| Compound | Symmetry | Functional | Energy relative to the P42/mnm structure [meV/atom] |
|---|---|---|---|
| WS2 | P21/c | MACE-MPA-0 (machine-learned potential) | -9.32 |
| zincblende ZnO | - | LDA | -31.25 |